Simulation summary

Crystal  Theory  Energy from the start [eV]
AlN: AlN with 2 B and 1 Si added, and 2 Al removed, in charge state +2, structure 1d6e59  Ours   (PBEsol)  0.07
HfO2: polar orthorhombic HfO2 with 1 N, 1 Zr and 3 H added, and 1 Hf and 1 O removed, in charge state +2, structure 5f618f  r²SCAN  -0.28
Si: silicon with 1 C and 2 H added, structure fe4f3f  r²SCAN  -0.41
SiO2: α-quartz with 2 N and 1 O added, structure 50bbee  r²SCAN  -10.14
SiC: 4H-SiC with 2 N and 1 H added, and 3 C removed, in charge state +1, structure b4c2d2  r²SCAN  -0.62
Al2O3: α-Al2O3 with 1 O and 4 H added, in charge state +2, structure c4b865  Ours   (PBEsol)  -1.25
MoSe2: monolayer MoSe2 with 1 F, 1 Mo and 1 O added, and 1 Se removed, structure d0bddd  Ours   (PBEsol)  -5.25
Cu: the Cu(111) surface with 3 O and 3 H added, structure 6a3cdc  Ours   (PBEsol)  -3.28
GaAs: GaAs with 1 As, 1 Zn and 1 H added, and 2 Ga removed, in charge state −2, structure 2443e4  Ours   (PBEsol)  -3.29
GaN: GaN with 2 N and 2 H added, in charge state +2, structure 4cfadc  Ours   (PBEsol)  -3.27
InP: InP with 1 Be, 1 Mg and 2 H added, and 2 In removed, structure b7007a  Ours   (PBEsol)  0.18
MoS2: monolayer MoS2 with 1 H added and 3 Mo removed, structure fb6acd  Ours   (PBEsol)  -3.02
MgO: MgO with 2 B and 1 H added, and 3 Mg removed, in charge state −2, structure ae6e55  Ours   (PBEsol)  0.11
InSe: monolayer InSe with 1 F and 2 O added, structure 2264e0  r²SCAN  -5.50
Ge: the Ge(001) surface with 3 O and 2 H added, structure d8f426  Ours   (PBEsol)  0.10
InAs: the InAs(110) surface with 1 O and 2 S added, structure 7329e6  Ours   (PBEsol)  0.11
ZrO2: monoclinic ZrO2 with 1 N and 3 H added, and 2 O removed, in charge state +2, structure c1665f  Ours   (PBEsol)  -0.56